Within PBEsol, AgZn₂GaO₄ (P2/m) is found to have a lattice constant a of 5.406 Å, a unit-cell edge length b of 2.958 Å, a lattice parameter c of 6.244 Å, a density of 6.862 g/cc, a mean distance to the closest neighbouring atom of 2.008 Å and a β (conventional cell) of 115.5 °.